Computed values

Within HSE06, MnAg$_{3}$TlSe$_{4}$ in P-43m is found to have a theoretical energy gap of 0.00 eV.
Within r2SCAN, Ag6Sn5 in C2/c is found to have a N(E$_{F}$) including spin-orbit coupling of 0.36 per eV per atom.
CsLiBeI4 in P21/m was studied in r2SCAN+rVV10, where its main component V$_{zz}$ of the EFG tensor at Cs equals -1.76 ×10²¹ V/m², its asymmetry parameter of the electric field gradient at Cs equals 0.29, its Cs quadrupolar coupling constant C$_{Q}$ (absolute value) equals 0.146 MHz, its highest pure quadrupole resonance frequency of cesium equals 0.031 MHz, its main component V$_{zz}$ of the EFG tensor at Li equals -0.084 ×10²¹ V/m² and its asymmetry parameter of the electric field gradient at Li equals 0.76.
Within r2SCAN shifted to the HSE06 gap, BiBS$_{3}$O$_{12}$ in C2/c is found to have a long-wavelength index of refraction of 1.69, a high-frequency dielectric constant ε$_{∞}$ of 2.84, an index of refraction n for 589 nm light of 1.70, a long-wavelength birefringence of 0.029, a birefringence at 589 nm of 0.030 and an Abbe number (ν$_{d}$) of 55.
Within r2SCAN, Al$_{2}$Ga$_{2}$Ni$_{3}$ in R-3m is found to have an Al quadrupolar coupling constant C$_{Q}$ (absolute value) of 6.70 MHz and a highest pure quadrupole resonance frequency of aluminum of 2.01 MHz.
Within r2SCAN, filled skutterudite Pt$_{4}$BaGe$_{12}$ is found to have an interband imaginary permittivity ε″ at 3 eV of 19 and an interband imaginary permittivity ε″ at 5 eV of 7.7.
Within r2SCAN, Al$_{2}$W$_{3}$GeSi$_{3}$ in C2 is found to have an E$_{form}$ of -0.19 eV/atom.
Within r2SCAN, AlGa$_{2}$Y$_{3}$ in Pnma is found to have a NN Ga–Al separation of 2.58 angstrom, a NN Y–Al separation of 2.98 angstrom and a NN Y–Ga separation of 2.98 angstrom.